First-principles data

Cs4UO5 (I4/m); r2SCAN with spin–orbit coupling; valence-band split-off energy 0.39 eV; valence-band spin splitting 0.00 meV; k-linear spin-splitting coefficient of the valence band 0.00 eV Å; conduction band spin-splitting energy 0.00 meV; spin-splitting coefficient αCB 0.00 eV Å